Simulation summary

Within r2SCAN ΔSCF on r2SCAN+rVV10 geometries, a surface As atom (bonded to 2 Ga and In, and to F of the adsorbate; 0.7 Å below the adsorbate-free surface's top heavy atom) beside reacted SF6 (split into F3S (with no bond to the surface), F (on In), F (on As) and F (on Ga)) on bare (110) face of In0.5Ga0.5As (surface coverage 0.69 nm⁻²) (remark: its lab check passed, but had no case like this; the alloy is an ordered stand-in; other products may be lower) is found to have a ΔEB(As 3d5/2) relative to the substrate line of 1.36 eV, an initial-state contribution to the As 3d5/2 core-level shift relative to the substrate peak of 1.03 eV and a final-state relaxation term in BE(As 3d5/2) − BE(substrate As 3d5/2) of 0.33 eV.

A surface As atom (bonded to 3 Ga, and to Ti of the adsorbate; 0.2 Å below the adsorbate-free surface's top heavy atom) beside the adsorbed product of the step Ti(NMe2)4 → Ti(NMe2)3* + NMe2* on bare GaAs(110) (coverage 0.74 per nm²) was studied in r2SCAN ΔSCF on r2SCAN+rVV10 geometries (remark: its lab check passed, but had no case like this; the product may have lower forms), where its ΔEB(As 3d5/2) relative to the substrate line equals 0.02 eV, its initial-state contribution to the As 3d5/2 core-level shift relative to the substrate peak equals -0.09 eV and its final-state relaxation term in BE(As 3d5/2) − BE(substrate As 3d5/2) equals 0.11 eV.